First-principles data

Neutral Ga on the P site (Ga_P) (site 2 of 5) in In4GaP5 [Cm, no. 8] (30-atom cell, chemical potentials of the pure elements) was studied in GGA-PBEsol (remark: doubtful), where its formation energy equals 2.11 eV.
Within PET-MAD-S 1.6 (machine-learned potential), GaBP2 [P3m1, no. 156] is found to have a min. optical phonon freq. at Γ (imag. as negative) of 134.4 cm-1.
Within RPBE, HfTi2N3(001) surface [Immm, no. 71] (13.9-Å-thick slab) is found to have a mean density of states in a window of roughly ±0.2 eV centred on EF of 0.375 states/eV per atom.
B2 CuPd [Pm-3m, no. 221] was studied in GGA-PBEsol (remark: doubtful), where its mean density of states in a window of roughly ±0.4 eV centred on EF equals 0.649 states/eV per atom.
Within LDA, a sheet of In2SeS [P-3m1] (1 layer) (remark: doubtful) is found to have an EA of 4.51 eV.
Within GGA-PBE, VNiSi [F-43m, no. 216] (remark: doubtful) is found to have a mean density of states in a window of roughly ±0.4 eV centred on EF of 0.952 states/eV per atom and a spin polarisation in the vicinity of the Fermi level of 73.73 %.
Nb2CN(11-20) surface [R-3m, no. 166] (6.3-Å-thick slab) was studied in GGA-PBEsol, where its vacuum work function equals 3.87 eV.
2H-CuInO2 [P63/mmc] was studied in MACE-MPA-0+D3(BJ) (machine-learned potential), where its formation energy equals -1.27 eV/atom.
Within GGA-PBE, a neutral As monovacancy (V_As) in K2GeAs2 [Ibam, no. 72] (30-atom cell, chemical potentials of the pure elements) (remark: doubtful: it includes the strain energy of another functional's geometry) is found to have a formation energy of 1.30 eV.
Si3GeSn2(11-20) surface [P3m1, no. 156] (slab thickness 6.3 Å, H-passivated) was studied in HSE06, where its calculated energy gap equals 2.13 eV.
La4Zr3O12 [R-3, no. 148] was studied in GGA-PBEsol, where its formation energy equals -3.54 eV/atom.
Within PBE+D3, Zn substituting for Cu (site 2 of 2) in Cu3AsSe4 [I-42m] (16.7% Zn) is found to have a mean density of states in a window of roughly ±0.4 eV centred on EF of 0.408 states/eV per atom.